compound  symmetry  system  functional  remark  result
the aqueous oxidation of the Ge-Si bond of GeH2-Si on an edge of a ten-atom cage cut from silicon and capped with H, as on a (100) face, with Si elsewhere (a cluster model of SiGe) by HO2⁻  -  3 further explicit waters, etchant at 1 mol/L, multistep oxidation  ωB97M-V/SMD//B3LYP-D4  this method missed its lab check; ωB97M-V's barriers for Ge and SiGe are far above those from measured etch rates  gas-phase electronic part of the Gibbs energy barrier at 25 °C -103.9 kJ/mol; continuum solvation part of the Gibbs energy barrier at 25 °C 110.3 kJ/mol; zero-point part of the Gibbs energy barrier at 25 °C 0.4 kJ/mol; thermal enthalpy part of the Gibbs energy barrier at 25 °C 3.7 kJ/mol; entropic (-TΔS) part of the Gibbs energy barrier at 25 °C 45.8 kJ/mol
isolated Ag⁰–In⁰ atom pair  -  lowest electronic state found, relative to the separate atoms  scalar-relativistic ωB97M-V  not checked against measurements  interaction energy (2.4 Å apart) -1.407 eV
dissociation of adsorbed SiHOH into SiOH* and H* on Si-terminated t-MoSi2(112) (tetragonal)  -  -  harmonic transition-state theory on r2SCAN+rVV10//rev-vdW-DF2  the same calculation in rev-vdW-DF2 missed its lab check on barriers; the surface itself rearranges  log10 of the backward rate constant in s⁻¹ (300 °C, per site at unit coverages) 4.4
the reaction AlH(CH3)2Cl* → Al(CH3)2Cl* + H* on Al/Co-terminated CoAl(110)  -  -  harmonic transition-state theory on rev-vdW-DF2  this method missed its lab check on barriers; the barrier may be too low, as DFT didn't follow the whole path  log10 of the forward rate constant in s⁻¹ (200 °C) 8.6; log10 of the forward rate constant in s⁻¹ (300 °C) 9.2; log10 of the forward rate constant in s⁻¹ (400 °C) 9.7; log10 of the backward rate constant in s⁻¹ (300 °C, per site at unit coverages) 5.9
initially bare Al(111), after adsorbing 29.0 O per nm²  -  0.83 nm² cell  RPBE//r2SCAN+rVV10  a rebuilt layer, which a real surface needn't reach; r2SCAN+rVV10 missed its lab check on level shifts  work function 2.81 eV; change in work function from the unmodified surface -1.21 eV
side-chain bond scission in cyclo[C(C(CH2)(CH3))CHCHC(CH3)CHCH]* to form cyclo[C(C(CH)(CH3))CHCHC(CH3)CHCH]* and H* on Ru(10-11)  -  -  harmonic transition-state theory on optB88-vdW//rev-vdW-DF2  the same calculation in rev-vdW-DF2 missed its lab check on barriers  log10 of the forward rate constant in s⁻¹ (200 °C) 9.4; log10 of the forward rate constant in s⁻¹ (300 °C) 10.1; log10 of the forward rate constant in s⁻¹ (400 °C) 10.6; log10 of the backward rate constant in s⁻¹ (300 °C, per site at unit coverages) 7.5; log10 of the reaction probability per collision from the gas (300 °C) 0.0
OH-terminated amorphous SiO2 (4.1 OH nm⁻²)  -  reaction O-H* + Ru(acac)3 → O-Ru(acac)2* + Hacac (Ru(acac)3 = tris(acetylacetonato)ruthenium) at a full inhibitor layer of (dimethylamino)trimethylsilane (bound by SiMe3(NMe2) + H* → SiC3H9* + C2H7N; 2.8 per nm²), 1.45 nm² cell  r2SCAN+rVV10  not checked against measurements; crowded by its periodic images; from a constrained structure, not a true saddle; one patch of a glass that a learned potential made; the slab has a lower form  activation barrier (from the adsorbed state) 3.71 eV
gas-phase reaction MoOF4 + SiH3NHSiH3 → Mo(N(SiH3)2)(OH)F4  -  second reactant: a molecular model of an imide bridge; surface modeled: silicon nitride  transition-state theory with Eckart tunneling on CCSD(T)//ωB97X-D3(BJ)  not checked against measurements; its basis overbinds saddles with such heavy atoms, so the barrier is probably too low  log10 of the rate constant in cm³ molecule⁻¹ s⁻¹ (100 °C, high-pressure limit) -36.7; log10 of the rate constant in cm³ molecule⁻¹ s⁻¹ (200 °C, high-pressure limit) -32.2; log10 of the rate constant in cm³ molecule⁻¹ s⁻¹ (300 °C, high-pressure limit) -29.3; log10 of the rate constant in cm³ molecule⁻¹ s⁻¹ (400 °C, high-pressure limit) -27.1
AlH(CH3)F adsorbed on Al/Rh-terminated RhAl(110)  -  -  detailed balance with unit sticking on rev-vdW-DF2  this method missed its lab check on binding energies  log10 of the desorption rate constant in s⁻¹ (200 °C) -10.7; log10 of the desorption rate constant in s⁻¹ (300 °C) -5.8; log10 of the desorption rate constant in s⁻¹ (400 °C) -2.4
RuAl  Pm-3m  Ru vacancy  RPBE + defect scattering theory  not checked against measurements  residual resistivity in the dilute limit 6.05 μΩ cm per at.%
a free-standing (001) film of 6 cation layers cut from polar orthorhombic (Pca21) Hf0.5Zr0.5O2  -  polar axis c, Hf and Zr in alternate planes, 1×2 cell, with 2 × (OH⁻ added on the positive face and H⁺ added on the negative face), doped with 1 Ge for Hf per 53 Å² cell, dopants in the middle layers  r2SCAN+rVV10  not checked against measurements  solution energy (taking up rutile GeO2 and giving off monoclinic HfO2) 0.800 eV per Ge
Ta vacancy (V_Ta) in amorphous Ta39Al14N47  -  mean over sites  RPBE on r2SCAN geometries  not checked against measurements; a learned potential made the glass; sites were chosen for an easy hop of the host's atom  formation energy (against bulk Ta) 2.17 eV
an isolated pair of neutral Li and Fe atoms  -  lowest electronic state found, head-on collision, by centre-of-mass energy  scalar-relativistic Hartree-Fock  not checked against measurements  distance of closest approach (at 3 eV) 1.680 Å; distance of closest approach (at 10 eV) 1.163 Å; distance of closest approach (at 30 eV) 0.875 Å; distance of closest approach (at 100 eV) 0.620 Å; distance of closest approach (at 300 eV) 0.4185 Å; distance of closest approach (at 1000 eV) 0.2597 Å
amorphous indium gallium oxide with an atomic In:Ga ratio of 1:1  -  Ga atom (bonded to 4 O at 1.85 to 1.90 Å), defect-free, quenched sample 1  LAK on r2SCAN geometries  such values missed their lab check; a learned potential made the glass  quadrupole coupling C_Q of ⁷¹Ga -15.3 MHz
YIr3B2  P6/mmm  r2SCAN structure  HSE06 + Boltzmann transport with a constant relaxation time  the same calculation in r2SCAN missed its lab check on Hall coefficients for a constant mean free path; so anisotropic that a polycrystal's value can lie far from the mean  ordinary weak-field Hall coefficient at 295 K (negative if electron-like) (field along a) 4.25 ×10⁻¹⁰ m³/C; ordinary weak-field Hall coefficient at 295 K (negative if electron-like) (field along c) -1.25 ×10⁻¹⁰ m³/C; ordinary weak-field Hall coefficient at 295 K (negative if electron-like) (averaged over directions) 2.42 ×10⁻¹⁰ m³/C
CHC(O)O adsorbate on Cu(111)  -  -  rev-vdW-DF2  -  shortest bond from adsorbate C to surface Cu 1.98 Å; shortest bond from adsorbate O to surface Cu 1.98 Å; C-H bond length within the adsorbate 1.10 Å; C-C bond length within the adsorbate 1.50 Å; longest C-O bond length within the adsorbate 1.39 Å
low-density amorphous structure of InGaZnO4 at 5.53 grams per cubic centimetre  -  O atom (neighbours Zn at 1.95 Å (which has 3 O), Zn at 2.06 Å (4 O), In at 2.14 Å (6 O), In at 2.14 Å (5 O); 2.73 Å from the defect) at an O vacancy (charge +1; the missing O was bonded to 2 In, 1 Ga and 1 Zn; nearest metals Ga at 1.7 Å, Zn at 2.0 Å, In at 2.5 Å, In at 2.9 Å and Ga at 3.2 Å)  LAK on r2SCAN geometries  a learned potential made the glass; this form is never the stable one in HSE06  net s spin on the atom (in its PAW sphere) 0.006 electrons; net p spin on the atom (in its PAW sphere) 0.050 electrons
reaction CoCp(CO)2* → Co(cyclo[CCHCHCHCH])(CO)2* + H* on Co/Si-terminated CoSi(100)  -  -  rev-vdW-DF2  -  C-H distance in the transition state (breaking bond) 1.51 Å; magnitude of the transition state's imaginary frequency (rigid slab) 603 cm-1; net Bader charge on the adsorbate in the transition state -0.50 e; zero-point correction to the forward barrier -0.16 eV
the gas-phase dissociative electron attachment e⁻ + SbEt → Sb⁻ + C2H5  -  -  CCSD(T)//ωB97X-D3(BJ)  not checked against measurements  thermochemical threshold energy at 0 K 0.85 eV
NiCp2 adsorbed on bare cubic TaN(100), distorted  -  coverage 0.65 per nm², intact  vdW-DF2  partly dissociated, with a bond stretched by over 18%; the thin slab distorts; the surface is metastable, as it has a lower form  shortest bond from adsorbate Ni to surface Ta 2.67 Å
monoclinic HfO2  -  interstitial Rh, net spin 0 μB at charge +1 and 1 μB at charge 0  DFT-HSE06  one charge is never the lowest (negative U); a lower electronic state was found; such energies were too low in their lab check  vertical photoionization energy (electron release from charge 0) 2.92 eV
an isolated pair of neutral Cd and Re atoms  -  lowest electronic state found, relative to the separate atoms  scalar-relativistic MP2  not checked against measurements; lacks spin-orbit coupling, which matters here; less sure, as one determinant describes the pair poorly  interaction energy (2.4 Å apart) 1.187 eV
O-deficient, Sr-doped monoclinic Hf0.5Zr0.5O2 (P21/c), 3.12% of cation sites holding Sr and 1.56% of O sites empty for charge neutrality  -  clamped to the polar phase's (111) plane at -1% biaxial strain, in its own lowest orientation, one quasi-random Zr16Hf15SrO63 cell  DFT-r2SCAN  not checked against measurements; the monoclinic phase is strongly distorted  shortest edge of the pseudocubic cell 5.083 Å; middle edge of the pseudocubic cell 5.181 Å; longest edge of the pseudocubic cell 5.403 Å
hexagonal La2O3  -  complex of an O interstitial and an O interstitial, in its lowest form at each charge  DFT-HSE06  not checked against measurements  change in formation energy at a hydrostatic volume change of -1.5% (charge -4, Fermi level at the valence band top) 352 meV; change in formation energy at a hydrostatic volume change of +1.5% (charge -4, Fermi level at the valence band top) -362 meV; change in formation energy at -2% biaxial strain in the (001) plane (charge -4, Fermi level at the valence band top) 421 meV; change in formation energy at +2% biaxial strain in the (001) plane (charge -4, Fermi level at the valence band top) -874 meV; change in formation energy at -1% strain under uniaxial stress along [100] in the most favourable orientation (charge -4, Fermi level at the valence band top) -168 meV; change in formation energy at +1% strain under uniaxial stress along [100] in the most favourable orientation (charge -4, Fermi level at the valence band top) -154 meV